First-principles data

According to r²SCAN, enargite-type Cu3PS4 has a ΔEf of -0.4 eV atom⁻¹.

At the r²SCAN level, Ca7H12Cl2 in P-6, no. 174 shows a ΔEf of -1.0 eV atom⁻¹.